First-principles data

Within r²SCAN, from the optical spectrum, Pd6HgTe2 (I4mm) is found to have a Drude plasma frequency of 3.11 eV. Within HSE06 hybrid DFT, ZrTiSe4 (P2/c) is found to have a theoretical E_g (direct) of 0.71 eV. BaMg2Se2S (Cmc21) was studied in r2SCAN meta-GGA, where its formation energy equals -1.74 eV per atom. Tl2Sn2Te3 (R-3m) was studied in HSE06 with spin-orbit coupling, where its HSE06+SOC band gap equals 0.00 eV, its E_inv (HSE06, negative for inverted bands) equals 0.02 eV and its HSE06 topological band gap equals 0.00 eV. LiSbS2 (P4/mmm) was studied in HSE06 hybrid DFT, where its theoretical bandgap equals 0.00 eV. NaTa2Nb2O6 (P4/mmm) was studied in r²SCAN+rVV10, where its bandwidth of hyperbolic dispersion equals 0.00 eV, its C*_ab equals 5, its CIE 1976 lightness (L*) equals 68, its red–green coordinate a* equals -4, its b* equals 1 and its plasma energy (minimum over polarisation directions) equals 3.20 eV. Within HSE06 hybrid DFT, Li2WO4 (lithium tungstate) (Pnma) is found to have a theoretical E_g (direct) of 6.61 eV. Na2ZnSnS4 (I-4) was studied in r2SCAN meta-GGA (remark: without LO-TO splitting), where its highest optical phonon frequency at Γ equals 357 cm^-1. Within r²SCAN+rVV10, GaAlAs2 (R3m) (remark: without LO-TO splitting) is found to have a highest optical phonon frequency at Γ of 382 cm^-1. Within r²SCAN+rVV10, BiSb2AsO6 (P21) is found to have a bulk modulus of 34 GPa. Y5PdTe4 (R-3m) was studied in r2SCAN meta-GGA, where its bandwidth of hyperbolic dispersion equals 0.00 eV, its C*_ab equals 17, its CIE 1976 lightness (L*) equals 52, its red–green coordinate a* equals 17, its b* equals -3 and its plasma energy (minimum over polarisation directions) equals 2.14 eV. Within r²SCAN+rVV10, La2RhIn (P4/mmm) is found to have a formation energy of -0.63 eV per atom. Within r2SCAN meta-GGA, CaCo2PtO6 (C2/m) is found to have a mean atomic volume of 11.8 Å3/atom. tetragonal tin monophosphide was studied in PBEsol with the coupling to phonons, where its Sommerfeld coefficient equals 1.62 mJ/(mol K²). Within r2SCAN meta-GGA, K2Zn6O7 (C2/m) is found to have a formation energy of -1.54 eV per atom. MoGaB (Cmcm) was studied in a learned potential, at 300 K with vibrations, on a structure that the potential relaxed and DFT didn't, where its mean atomic volume at T = 300 K from a machine-learned force field with lattice vibrations equals 11.68 Å3/atom.